Computed values

PdRh₂Ti in P4/mmm, neutral titanium-on-palladium antisite, simulation box of 32 atoms by WC -> near-Fermi-level density of states (DOS, window half-width ≈ 0.4 eV) 0.789 states/eV per atom
Ti2V2CN3 in R-3m, P substituting for N (next to 6 V), 1 in 12 by DFT-HSE06 -> near-Fermi-level density of states (DOS, window half-width ≈ 0.4 eV) 0.150 states/eV per atom, spin polarisation near the Fermi level -38.36 %, total magnetization of the cell 4.117 μB, highest spin moment of any atom 1.804 μB
Al₅Mo in R3̄c, iron replacing aluminum (next to 9 Al and 3 Mo), dopant: Fe, 3.33% by DFT-r2SCAN -> near-Fermi-level density of states (DOS, window half-width ≈ 0.4 eV) 0.221 states/eV per atom, spin polarisation near the Fermi level -14.47 %, total magnetization of the cell 2.807 μB, highest spin moment of any atom 2.561 μB
MoV in Pmmn, tantalum replacing vanadium (next to 8 Mo and 6 V), dopant: Ta, 6.25% by DFT-r2SCAN -> near-Fermi-level density of states (DOS, window half-width ≈ 0.4 eV) 0.820 states/eV per atom
Au₅Cr in Cmmm, iron replacing chromium, 1 out of 4 by DFT-r2SCAN (remark: doubtful: the run may have ended in a false, metastable or unconverged electronic or spin state) -> near-Fermi-level density of states (DOS, window half-width ≈ 0.4 eV) 0.370 states/eV per atom, spin polarisation near the Fermi level 9.64 %, total magnetization of the cell 1.064 μB
Ga₂Sc₃Zn in P4/mmm, silicon replacing gallium, 1 out of 8 by BEEF-vdW -> near-Fermi-level density of states (DOS, window half-width ≈ 0.4 eV) 0.610 states/eV per atom
InIr₂Sc₄ in R3̄m, platinum replacing iridium, 1 out of 8 by DFT-r2SCAN -> near-Fermi-level density of states (DOS, window half-width ≈ 0.4 eV) 0.530 states/eV per atom
Pt5S2Se6Te2 in Cm, neutral Pt vacancy (next to 4 Se and 2 Te), 30-atom cell by rVV10 -> near-Fermi-level density of states (DOS, window half-width ≈ 0.4 eV) 0.364 states/eV per atom
CuZnBi, Ge substituting for Bi in a sheet, 1 in 8 by DFT-r2SCAN -> near-Fermi-level density of states (DOS, window half-width ≈ 0.4 eV) 0.262 states/eV per atom
CaYZn4 in Immm, neutral Ca vacancy, 24-atom cell by DFT-PBEsol -> near-Fermi-level density of states (DOS, window half-width ≈ 0.4 eV) 0.652 states/eV per atom
La2ZnSi in P21/m by BEEF-vdW -> near-Fermi-level density of states (DOS, window half-width ≈ 0.4 eV) 1.018 states/eV per atom
LiCo2O4 in Fd-3m, neutral Li-on-Co antisite, 28-atom cell by BEEF-vdW -> near-Fermi-level density of states (DOS, window half-width ≈ 0.4 eV) 0.579 states/eV per atom, spin polarisation near the Fermi level -67.85 %, total magnetization of the cell 6 μB, highest spin moment of any atom 0.691 μB
AlInScY in P4mm by DFT-HSE06 -> near-Fermi-level density of states (DOS, window half-width ≈ 0.4 eV) 0.445 states/eV per atom
IrO₄Ru in Cmmm, neutral ruthenium-on-iridium antisite, simulation box of 24 atoms by optB86b-vdW -> near-Fermi-level density of states (DOS, window half-width ≈ 0.4 eV) 0.538 states/eV per atom
Hf5Si3 in P63/mcm, K substituting for Hf (15-fold site), 1 in 20 by DFT-r2SCAN -> near-Fermi-level density of states (DOS, window half-width ≈ 0.4 eV) 0.463 states/eV per atom
Co₈RhTa₃ in P2/m, vanadium replacing tantalum (next to 12 Co), 1 out of 6 by DFT (LDA) -> near-Fermi-level density of states (DOS, window half-width ≈ 0.4 eV) 1.073 states/eV per atom
FeCo10Ni in Pmm2 by DFT-HSE06 (remark: doubtful: the cell isn't fully relaxed) -> near-Fermi-level density of states (DOS, window half-width ≈ 0.4 eV) 0.325 states/eV per atom, spin polarisation near the Fermi level -25.22 %, highest spin moment of any atom 3.260 μB
CGe₅Si₂ in Cm, neutral lithium in an interstitial position, simulation box of 32 atoms by DFT-r2SCAN -> near-Fermi-level density of states (DOS, window half-width ≈ 0.4 eV) 0.099 states/eV per atom
Ca2RhAl3 in R-3m, neutral Ca-on-Al antisite, 24-atom cell by r²SCAN+SOC -> near-Fermi-level density of states (DOS, window half-width ≈ 0.4 eV) 0.488 states/eV per atom
ZrTa5Al2C4 in P-3m1, Nb substituting for Ta (site 3 of 3), 1 in 20 by DFT-HSE06 -> near-Fermi-level density of states (DOS, window half-width ≈ 0.4 eV) 0.205 states/eV per atom
Cu₃MoTi₄ in P4/mmm, manganese replacing molybdenum, 1 out of 4 by DFT-PBEsol -> near-Fermi-level density of states (DOS, window half-width ≈ 0.4 eV) 1.064 states/eV per atom, spin polarisation near the Fermi level 3.18 %, total magnetization of the cell 6.566 μB
TiNbCSn in P-3m1, neutral Ti-on-Nb antisite, 32-atom cell by DFT-r2SCAN -> near-Fermi-level density of states (DOS, window half-width ≈ 0.4 eV) 0.483 states/eV per atom
SrMg2SnSi in I4mm, Ge substituting for Sn, 1 in 5 by r²SCAN+SOC -> near-Fermi-level density of states (DOS, window half-width ≈ 0.4 eV) 0.292 states/eV per atom
Hf4CrN5 in R-3m by DFT-PBEsol -> near-Fermi-level density of states (DOS, window half-width ≈ 0.4 eV) 0.298 states/eV per atom, spin polarisation near the Fermi level -12.04 %, highest spin moment of any atom 1.794 μB
Fe₃Ni₁₂Pt in Pmmm by DFT-PBEsol -> near-Fermi-level density of states (DOS, window half-width ≈ 0.4 eV) 1.015 states/eV per atom, spin polarisation near the Fermi level -51.65 %, highest spin moment of any atom 2.863 μB
Sb₂TiV₅ in P4̄m2, neutral antimony-on-titanium antisite, simulation box of 32 atoms by HSE12s -> near-Fermi-level density of states (DOS, window half-width ≈ 0.4 eV) 0.502 states/eV per atom
AlB2-type NbB2 in P6/mmm, P substituting for B, 1 in 16 by vdW-DF3-opt2 -> near-Fermi-level density of states (DOS, window half-width ≈ 0.4 eV) 0.394 states/eV per atom
Ta2Nb2VN5 in P-6m2 by DFT-PBEsol -> near-Fermi-level density of states (DOS, window half-width ≈ 0.4 eV) 0.152 states/eV per atom
Ir₃Mg₂Zn₃ in Amm2, cobalt replacing iridium (site 2 of 2), 1 out of 9 by vdW-DF -> near-Fermi-level density of states (DOS, window half-width ≈ 0.4 eV) 0.553 states/eV per atom, spin polarisation near the Fermi level -20.31 %, total magnetization of the cell 1.186 μB, highest spin moment of any atom 1.243 μB
GeTaTi in I4/mmm, zirconium replacing tantalum, 1 out of 10 by DFT-HSE06 -> near-Fermi-level density of states (DOS, window half-width ≈ 0.4 eV) 0.463 states/eV per atom
CuGeMn₂ in P4/mmm, neutral germanium vacancy defect, simulation box of 32 atoms by DFT-r2SCAN -> near-Fermi-level density of states (DOS, window half-width ≈ 0.4 eV) 0.681 states/eV per atom, spin polarisation near the Fermi level -38.90 %, highest spin moment of any atom 3.784 μB
Ni₂Si₂Sr in I4/mmm, neutral strontium vacancy defect, simulation box of 25 atoms by MS1 -> near-Fermi-level density of states (DOS, window half-width ≈ 0.4 eV) 0.565 states/eV per atom